Calculated properties

Crystal  Space group  System  Functional  Work function [eV]
tetragonal AlZnIr$_2$  P4/mmm  (110) face  r2SCAN  4.97
ZrNbC2  R-3m  (10-14) surface  r2SCAN+rVV10  3.60
orthorhombic Zr$_4$SiC$_2$  Cmcm  (130) face  r2SCAN  3.79
monoclinic GaCo$_4$Y$_4$  C2/m  (31-1) face  r2SCAN  3.44
triclinic Mo$_3$Cu$_2$Se$_4$  P-1  (110) face  r2SCAN  5.13
orthorhombic Zn$_2$IrCe  Cmcm  (113) face  r2SCAN  3.83
hexagonal Cu$_3$PdLi$_3$  P6$_3$/m  (11-20) face  r2SCAN  3.18
SrPdIn  Pnma  (112) surface  r2SCAN+rVV10  3.30
orthorhombic PbTl$_5$  Cmmm  (021) face  r2SCAN  3.59